Calculated properties

crystal & symmetry & case & theory & volume per atom [Å^3/atom] \\
\hline
GaAl$_{3}$As$_{2}$PSb & #6 & -1% equibiaxial strain in (001) & r2SCAN & 23.4 \\